- RbCu₂AgTeSe (Cm): r2SCAN meta-GGA electron effective mass m* 0.41 m_0
- MnRh₂Al₃ (P4/mmm): AM05 D(E) averaged from about 0.2 eV below to about 0.2 eV above EF 0.485 states/eV per atom, spin polarization near EF -64.47 %, maximum atom-resolved spin moment 1.675 μ_B
- HgZn₄Se₃Te₂ (Imm2): DFT (PBEsol) cell volume per atom 25.7 Å3/atom
- Fe₃N₂ (I4/mmm), uniaxially strained by +0.75% along [100]: PBEsol+SOC (remark: not the ground state) calculated energy gap 0.00 eV